Janus SnSSe (space group P3m1) (+3% biaxial strain in the (0001) plane, other dimensions held) was studied in DFT (LDA), where its lowest zone-centre optic mode frequency (negative when imaginary) equals 143.4 cm⁻¹.